Computed values

Task: estimate the scalar-relativistic ωB97M-V result for an isolated pair of neutral Os and Hg atoms (lowest electronic state found, head-on collision, by centre-of-mass energy) (remark: not checked against measurements).
Answer: distance of closest approach (at 300 eV) 1.027 Å, distance of closest approach (at 1000 eV) 0.785 Å and distance of closest approach (at 3000 eV) 0.592 Å